Computed values

We ran LAK on r2SCAN geometries on an O atom (neighbours Ga at 1.89 Å (which has 4 O), Ga at 2.03 Å (5 O), Zn at 2.10 Å (4 O), In at 2.41 Å (4 O); 2.1 Å from the defect) at an O vacancy (charge +1; the missing O was bonded to 1 In and 2 Ga; nearest metals In at 1.4 Å, Ga at 2.0 Å, Ga at 2.4 Å, In at 3.3 Å and Zn at 3.5 Å) in In-Ga-Zn oxide (amorphous, 2:3:1 metal atomic ratio) (remark: not checked against measurements; a learned potential made the glass; this form is never the stable one in HSE06) and found that its ¹⁷O isotropic hyperfine coupling constant is -58.6 MHz, its smallest-magnitude principal value of the ¹⁷O hyperfine tensor is -42.0 MHz, its oxygen-17 principal hyperfine parameter A of intermediate magnitude is -42.8 MHz and its ¹⁷O HFC tensor principal value of greatest magnitude is -91.0 MHz.
We ran r²SCAN on an O atom (neighbours Ga at 1.89 Å (which has 5 O), Zn at 2.01 Å (4 O), In at 2.20 Å (5 O), In at 2.21 Å (5 O); 2.87 Å from the defect) at an O vacancy with one H 2.9 Å away (charge 0; as H on metal; the missing O was bonded to 3 In; the metals nearest to the vacant site are In at 2.1 Å, In at 2.5 Å, In at 2.6 Å, Ga at 2.7 Å and Ga at 3.1 Å) in amorphous In-Ga-Zn oxide (In:Ga:Zn = 2:1:3) (remark: not checked against measurements; a learned potential made the glass; the structure isn't a minimum in HSE06; it may ionize in a larger cell; this form is never the stable one in HSE06) and found that its ¹⁷O isotropic hyperfine coupling constant is -59.5 MHz, its smallest-magnitude principal value of the ¹⁷O hyperfine tensor is -49.1 MHz, its oxygen-17 principal hyperfine parameter A of intermediate magnitude is -49.2 MHz and its ¹⁷O HFC tensor principal value of greatest magnitude is -80.1 MHz.
When an O atom (neighbours Ga at 1.80 Å (which has 2 O), Ga at 1.87 Å (4 O), In at 2.24 Å (6 O); 2.74 Å from the defect) at an O vacancy holding one H (charge 0; as H on metal; the missing O was bonded to 2 In and 1 Ga; nearest metals Ga at 1.7 Å, In at 2.0 Å, In at 2.4 Å, Ga at 3.3 Å and Zn at 3.4 Å) in a-InGaZnO4 (cooling rate 3 K/ps) is calculated with HSE06 on r2SCAN geometries (remark: not checked against measurements; a learned potential made the glass; it may ionize in a larger cell; this form is never the stable one in HSE06), the ¹⁷O isotropic hyperfine coupling constant is -15.4 MHz, the smallest-magnitude principal value of the ¹⁷O hyperfine tensor is -3.8 MHz, the oxygen-17 principal hyperfine parameter A of intermediate magnitude is -4.0 MHz and the ¹⁷O HFC tensor principal value of greatest magnitude is -38.4 MHz.
We ran HSE06 on r2SCAN geometries on an O atom (neighbours Zn at 1.98 Å (which has 5 O), Zn at 2.03 Å (3 O), Ga at 2.05 Å (5 O), In at 2.09 Å (4 O); 2.38 Å from the defect) at an O vacancy with one H 4.7 Å away (charge 0; as H on metal; the missing O was bonded to 1 In and 2 Zn; the metals nearest to the vacant site are In at 1.6 Å, Zn at 2.2 Å, Zn at 2.4 Å, Zn at 3.1 Å and Ga at 3.4 Å) in In-Ga-Zn oxide (amorphous, 1:1:2 metal atomic ratio) (remark: not checked against measurements; a learned potential made the glass; it may ionize in a larger cell; this form is never the stable one in HSE06) and found that its ¹⁷O isotropic hyperfine coupling constant is -48.6 MHz, its smallest-magnitude principal value of the ¹⁷O hyperfine tensor is -32.5 MHz, its oxygen-17 principal hyperfine parameter A of intermediate magnitude is -32.7 MHz and its ¹⁷O HFC tensor principal value of greatest magnitude is -80.4 MHz.
When an O atom (neighbours Zn at 1.93 Å (which has 4 O), Zn at 1.98 Å (4 O), Zn at 2.00 Å (4 O), Zn at 2.02 Å (4 O); 3.18 Å from the defect) at an O vacancy (charge +1; the missing O was bonded to 1 Ga and 2 Zn; nearest metals Ga at 1.6 Å, Zn at 1.9 Å, Zn at 2.1 Å, Ga at 2.9 Å and Zn at 3.4 Å) in amorphous Ga-Zn oxide (Ga:Zn = 1:2) is calculated with HSE06 on r2SCAN geometries (remark: not checked against measurements; a learned potential made the glass; this form is never the stable one in HSE06), the ¹⁷O isotropic hyperfine coupling constant is -27.8 MHz, the smallest-magnitude principal value of the ¹⁷O hyperfine tensor is -19.3 MHz, the oxygen-17 principal hyperfine parameter A of intermediate magnitude is -19.5 MHz and the ¹⁷O HFC tensor principal value of greatest magnitude is -44.8 MHz.